a P vacancy near the interface of HfO2 on In-terminated InP(001), 2.0 Å into the InP from interface 2, the lower cation-terminated (001) face of InP against HfO2, at a site bonded to 4 In / HSE06 (remark: one site in one model; this method missed its lab check) / isotropic part of the 115In hyperfine tensor at the atom with the largest spin, charge state -2: 5717.0 MHz